Simulation summary

At the r²SCAN level, RbCuO2 [C2/c] shows a minimum distance between any two atoms of 1.827 angstrom.
According to PBEsol, lanthanum silver silicide (La$_2$AgSi$_2$) [No. 12] has a minimum distance between any two atoms of 2.367 angstrom.
At the HSE06 level, SrGaTaO5 [C2/c] shows a minimum distance between any two atoms of 1.841 angstrom.
According to PBEsol, silver tin arsenide (AgSn$_2$As$_3$) [No. 9] has a minimum distance between any two atoms of 2.512 angstrom.
According to r²SCAN, Pd4AgSn [C2/m] has a minimum distance between any two atoms of 2.780 angstrom.
According to r²SCAN, lithium phosphide (LiP) [No. 14] has a minimum distance between any two atoms of 2.207 angstrom.
At the r²SCAN level, Ba2Al [C2/m] shows a minimum distance between any two atoms of 2.754 angstrom.
At the PBEsol level, gadolinium ruthenium oxide (GdRuO$_4$) [No. 14] (remark: not the ground state) shows a minimum distance between any two atoms of 1.893 angstrom.